Task: estimate the scalar-relativistic PBE0 result for an isolated pair of neutral Be and Ag atoms (lowest electronic state found, relative to the separate atoms) (remark: not checked against measurements).
Answer: interaction energy ΔE$_{int}$ at 1.5 Å 2.642 eV, interaction energy ΔE$_{int}$ at 1.6 Å 1.204 eV, interaction energy ΔE$_{int}$ at 1.8 Å -0.392 eV and interaction energy ΔE$_{int}$ at 2 Å -1.027 eV

Task: estimate the scalar-relativistic r2SCAN result for an isolated neutral N–Sb atom pair (lowest state found, referenced to the free atoms) (remark: not checked against measurements).
Answer: interaction energy ΔE$_{int}$ at 0.45 Å 1015.1 eV, interaction energy ΔE$_{int}$ at 0.5 Å 753.4 eV, interaction energy ΔE$_{int}$ at 0.6 Å 425.4 eV, interaction energy ΔE$_{int}$ at 0.7 Å 250.9 eV, interaction energy ΔE$_{int}$ at 0.8 Å 154.6 eV and interaction energy ΔE$_{int}$ at 0.9 Å 98.61 eV

Q: What does scalar-relativistic r2SCAN give for an isolated neutral Be–S atom pair (lowest state found, referenced to the free atoms) (remark: not checked against measurements)?
A: The interaction energy ΔE$_{int}$ at 0.07 Å is 8350.1 eV, the interaction energy ΔE$_{int}$ at 0.1 Å is 4970.8 eV, the interaction energy ΔE$_{int}$ at 0.125 Å is 3500.4 eV, the interaction energy ΔE$_{int}$ at 0.15 Å is 2593.8 eV, the interaction energy ΔE$_{int}$ at 0.2 Å is 1584.7 eV and the interaction energy ΔE$_{int}$ at 0.25 Å is 1055.2 eV.

Task: estimate the scalar-relativistic PBE0 result for an isolated neutral H–In atom pair (lowest state found, referenced to the free atoms) (remark: not checked against measurements).
Answer: interaction energy ΔE$_{int}$ at 0.25 Å 647.2 eV, interaction energy ΔE$_{int}$ at 0.3 Å 440.0 eV, interaction energy ΔE$_{int}$ at 0.35 Å 305.4 eV, interaction energy ΔE$_{int}$ at 0.4 Å 215.7 eV, interaction energy ΔE$_{int}$ at 0.45 Å 155.1 eV and interaction energy ΔE$_{int}$ at 0.5 Å 113.7 eV

Task: estimate the scalar-relativistic PBE0 result for an isolated pair of neutral S and Lu atoms (lowest electronic state found, relative to the separate atoms) (remark: not checked against measurements).
Answer: interaction energy ΔE$_{int}$ at 2 Å -4.436 eV

Q: What does scalar-relativistic ωB97M-V give for an isolated neutral Ga–Pt atom pair (lowest state found, referenced to the free atoms) (remark: not checked against measurements; lacks spin-orbit coupling, which matters here)?
A: The interaction energy ΔE$_{int}$ at 1 Å is 185.5 eV, the interaction energy ΔE$_{int}$ at 1.1 Å is 116.9 eV, the interaction energy ΔE$_{int}$ at 1.2 Å is 72.62 eV, the interaction energy ΔE$_{int}$ at 1.3 Å is 44.52 eV, the interaction energy ΔE$_{int}$ at 1.4 Å is 26.57 eV and the interaction energy ΔE$_{int}$ at 1.5 Å is 15.08 eV.

Task: estimate the scalar-relativistic CCSD(T) result for an isolated pair of neutral Al and Cs atoms (lowest electronic state found, relative to the separate atoms) (remark: not checked against measurements).
Answer: interaction energy ΔE$_{int}$ at 2.2 Å 2.576 eV, interaction energy ΔE$_{int}$ at 2.4 Å 1.187 eV, interaction energy ΔE$_{int}$ at 2.6 Å 0.396 eV and interaction energy ΔE$_{int}$ at 2.8 Å -0.037 eV

Q: What does scalar-relativistic CCSD(T) give for an isolated neutral Ag–Ta atom pair (lowest state found, referenced to the free atoms) (remark: not checked against measurements)?
A: The interaction energy ΔE$_{int}$ at 0.4 Å is 7711.7 eV, the interaction energy ΔE$_{int}$ at 0.45 Å is 5325.8 eV, the interaction energy ΔE$_{int}$ at 0.5 Å is 3753.5 eV, the interaction energy ΔE$_{int}$ at 0.6 Å is 2015.1 eV, the interaction energy ΔE$_{int}$ at 0.7 Å is 1149.8 eV and the interaction energy ΔE$_{int}$ at 0.8 Å is 669.4 eV.

Task: estimate the scalar-relativistic MP2 result for an isolated pair of neutral Ca and Bi atoms (lowest electronic state found, relative to the separate atoms) (remark: not checked against measurements; lacks spin-orbit coupling, which matters here; less sure, as one determinant describes the pair poorly).
Answer: interaction energy ΔE$_{int}$ at 2.4 Å 1.004 eV and interaction energy ΔE$_{int}$ at 2.6 Å 0.139 eV

Task: estimate the scalar-relativistic r2SCAN result for an isolated pair of neutral He and Rb atoms (lowest electronic state found, relative to the separate atoms) (remark: not checked against measurements).
Answer: interaction energy ΔE$_{int}$ at 1.3 Å 9.664 eV, interaction energy ΔE$_{int}$ at 1.4 Å 6.914 eV, interaction energy ΔE$_{int}$ at 1.5 Å 4.919 eV, interaction energy ΔE$_{int}$ at 1.6 Å 3.486 eV, interaction energy ΔE$_{int}$ at 1.8 Å 1.746 eV and interaction energy ΔE$_{int}$ at 2 Å 0.891 eV

Task: estimate the scalar-relativistic CCSD(T) result for an isolated pair of neutral Li and Ir atoms (lowest electronic state found, relative to the separate atoms) (remark: not checked against measurements; lacks spin-orbit coupling, which matters here).
Answer: interaction energy ΔE$_{int}$ at 0.7 Å 120.1 eV, interaction energy ΔE$_{int}$ at 0.8 Å 71.47 eV, interaction energy ΔE$_{int}$ at 0.9 Å 42.81 eV, interaction energy ΔE$_{int}$ at 1 Å 25.77 eV, interaction energy ΔE$_{int}$ at 1.1 Å 15.70 eV and interaction energy ΔE$_{int}$ at 1.2 Å 9.792 eV

Task: estimate the scalar-relativistic LDA result for an isolated pair of neutral Na and Rb atoms (lowest electronic state found, relative to the separate atoms) (remark: not checked against measurements).
Answer: interaction energy ΔE$_{int}$ at 1.1 Å 54.83 eV, interaction energy ΔE$_{int}$ at 1.2 Å 38.69 eV, interaction energy ΔE$_{int}$ at 1.3 Å 27.21 eV, interaction energy ΔE$_{int}$ at 1.4 Å 19.01 eV, interaction energy ΔE$_{int}$ at 1.5 Å 13.21 eV and interaction energy ΔE$_{int}$ at 1.6 Å 9.156 eV

Q: What does scalar-relativistic ωB97M-V give for an isolated neutral Zn–Cs atom pair (lowest state found, referenced to the free atoms) (remark: not checked against measurements)?
A: The interaction energy ΔE$_{int}$ at 0.3 Å is 9809.6 eV, the interaction energy ΔE$_{int}$ at 0.35 Å is 6615.3 eV, the interaction energy ΔE$_{int}$ at 0.4 Å is 4646.5 eV, the interaction energy ΔE$_{int}$ at 0.45 Å is 3268.9 eV, the interaction energy ΔE$_{int}$ at 0.5 Å is 2347.8 eV and the interaction energy ΔE$_{int}$ at 0.6 Å is 1307.7 eV.

Task: estimate the scalar-relativistic PBE0 result for an isolated neutral Ga–Hg atom pair (lowest state found, referenced to the free atoms) (remark: not checked against measurements).
Answer: interaction energy ΔE$_{int}$ at 0.8 Å 524.8 eV, interaction energy ΔE$_{int}$ at 0.9 Å 326.2 eV, interaction energy ΔE$_{int}$ at 1 Å 207.3 eV, interaction energy ΔE$_{int}$ at 1.1 Å 131.4 eV, interaction energy ΔE$_{int}$ at 1.2 Å 83.86 eV and interaction energy ΔE$_{int}$ at 1.3 Å 53.80 eV

Q: What does scalar-relativistic LDA give for an isolated neutral Zn–Ir atom pair (lowest state found, referenced to the free atoms) (remark: not checked against measurements; lacks spin-orbit coupling, which matters here)?
A: The interaction energy ΔE$_{int}$ at 1 Å is 164.6 eV, the interaction energy ΔE$_{int}$ at 1.1 Å is 101.7 eV, the interaction energy ΔE$_{int}$ at 1.2 Å is 63.11 eV, the interaction energy ΔE$_{int}$ at 1.3 Å is 39.16 eV, the interaction energy ΔE$_{int}$ at 1.4 Å is 23.99 eV and the interaction energy ΔE$_{int}$ at 1.5 Å is 14.29 eV.

Q: What does scalar-relativistic LDA give for an isolated pair of neutral Zn and In atoms (lowest electronic state found, relative to the separate atoms) (remark: not checked against measurements)?
A: The interaction energy ΔE$_{int}$ at 2.2 Å is 0.032 eV, the interaction energy ΔE$_{int}$ at 2.4 Å is -0.494 eV and the interaction energy ΔE$_{int}$ at 2.6 Å is -0.654 eV.